Crystal; Space group; Case; Functional; Remark; Result
aqueous cleavage of the Si-N bond of SiF3-NHSiH3 (a cluster model of silicon nitride) by NH2OH (by its O); -; 3 further explicit waters, etchant at 1 mol/L, associative path; r2SCAN-D4/SMD//B3LYP-D4; this method missed its lab check; "Gibbs energy of the fourth transition state relative to the separated reactants (H transfer, 25 °C) -1.1 kJ/mol; Gibbs energy of the fourth intermediate relative to the separated reactants (adduct, 25 °C) -23.4 kJ/mol; Gibbs energy of the fifth intermediate relative to the separated reactants (adduct, 25 °C) -46.4 kJ/mol; Gibbs energy of the sixth transition state relative to the separated reactants (Si-N breaks, 25 °C) -25.0 kJ/mol; Gibbs energy of the product complex relative to the separated reactants (25 °C) -47.4 kJ/mol"
reduced-density amorphous InGaZnO4 (ρ = 4.75 g cm⁻³); -; "O atom (bonded to 2 In, 1 Ga and 1 Zn; 2.67 Å from the defect) at an O vacancy holding one H (charge +1; as H on metal; the missing O was bonded to 2 Ga and 1 Zn; nearest metals Zn at 2.0 Å, Ga at 2.5 Å, Ga at 3.3 Å, In at 3.6 Å and In at 3.7 Å)"; HSE06 on r2SCAN geometries; "such values missed their lab check; a learned potential made the glass; includes a lasting rearrangement of the glass"; quadrupole coupling C_Q of ¹⁷O -3.24 MHz
F_O in amorphous In-Zn oxide (In:Zn = 1:2); -; at an O site originally bonded to In at 2.11 Å, In at 2.13 Å, In at 2.26 Å, In at 2.32 Å, Fermi level at the conduction band minimum, against ½F2 and ½O2; DD-PBE0; "a learned potential made the glass; not checked against measurements; one site in one model; includes a lasting rearrangement of the glass"; formation energy (charge +1) -0.81 eV
P42/nmc-phase Hf0.5Zr0.5O2 whose cation sites are 6.25% Mg and whose O sites are 3.12% vacant, the vacancies compensating the dopant; -; clamped to the polar phase's (001) plane at 0% biaxial strain, in its own lowest orientation, one quasi-random Hf15Zr15Mg2O62 cell; GGA-PBEsol; "the same calculation in r2SCAN+rVV10 missed its lab check; the tetragonal cell is distorted, and is tetragonal only on average"; "mean static permittivity (at fixed strain) 35.8; static permittivity normal to the film (at fixed strain, with its fourfold axis in the film's plane) 41.8; lowest principal static permittivity (at fixed strain) 21.5; middle principal static permittivity (at fixed strain) 40.6; highest principal static permittivity (at fixed strain) 45.5"
beta-Si3N4; -; Rh_Si center, net spin 1 μB at charge -2 and 0 μB at charge -3, in a metastable form at charge -2; HSE; "one charge is never the lowest (negative U); the spin is unsure"; "transition level above valence band (-2/-3) 4.48 eV; transition level below conduction band (-2/-3) 1.29 eV"
Si(111), with one H on each top Si atom; -; etch step (*Si)SiH(OH)2 + H2O(g) → *SiH + SiH(OH)3(g) (H2O breaking the last Si-Si back bond), 1.15 nm² cell; HSE06-D3(BJ)//r2SCAN+rVV10; r2SCAN+rVV10 missed its lab check on barriers; "activation barrier (from the adsorbed state) 1.29 eV; transition-state energy (relative to the separated reactants) 0.88 eV; reverse barrier (from the adsorbed products) 1.83 eV"
TaSi2; P6222; Cl on Si's site; RPBE; not checked against measurements; "formation energy relative to that of Cl's most stable site (extreme Ta-rich limit, where a native defect costs no energy) 0.00 eV; formation energy relative to that of Cl's most stable site (extreme Si-rich limit, where a native defect costs no energy) 1.22 eV; formation energy relative to that of Cl's most stable site (chemical potentials midway between their two extremes) 0.00 eV"
InP; F-43m; Si substituting for In at the (110) antiphase boundary, after sliding sideways from the ideal structure, charge +1; HSE06 on r2SCAN geometries; "not checked against measurements; the reference site may not be converged"; segregation energy (on the site nearest the fault plane, negative if bound) -0.170 eV
gas-to-solid reaction forming one Mo(s) from MoF5(g) and 5/2 CH3CH(CH3)OH(g), with 5/2 CH3C(CH3)O(g) and 5 HF(g) as by-products; -; -; RPBE//rev-vdW-DF2; this method missed its lab check, putting depositions too far uphill; "electronic reaction energy 2.14 eV; reaction free energy with each gas at 1 bar (200 °C) -0.85 eV; reaction free energy with each gas at 1 bar (300 °C) -1.41 eV; reaction free energy with each gas at 1 bar (400 °C) -1.97 eV"
aqueous SiH(SiH3)2-H + HF2⁻ reaction (Si-H cleavage, Si cluster model); -; no further explicit waters, etchant at 1 mol/L, associative path; ωB97M-V/SMD//B3LYP-D4; "this method missed its lab check; with so few waters the separated reactants lie too high, so the etchant seems too reactive"; "electronic energy of the reactant complex relative to the separated reactants -14.2 kJ/mol; electronic energy of the first transition state relative to the separated reactants (Si-F forms) 36.0 kJ/mol; electronic energy of the intermediate relative to the separated reactants (adduct) 13.4 kJ/mol; electronic energy of the second transition state relative to the separated reactants (Si-H breaks and H transfer) 30.9 kJ/mol; electronic energy of the product complex relative to the separated reactants -84.9 kJ/mol"
gas-phase complex formed by MoOF4 and SiH(OSiH3)3 before they react to give MoO(Si(OSiH3)3)F3 with loss of HF; -; "singlet; second reactant: a molecular model of a hydride; surface modeled: silica"; ωB97X-D3(BJ); -; "Mo-F distance (bond that the reaction breaks) 1.84 Å; Mo-F Mayer bond order (bond that the reaction breaks) 0.93; H-Si distance (bond that the reaction breaks) 1.46 Å; H-Si Mayer bond order (bond that the reaction breaks) 0.99; Mo-Si distance (bond that the reaction forms) 3.52 Å; Mo-Si Mayer bond order (bond that the reaction forms) 0.00"
gaseous Hf(OiPr)⁺; -; singlet, cation of: isopropoxohafnium; ωB97X-D3(BJ); -; Hf-O distance 1.787 Å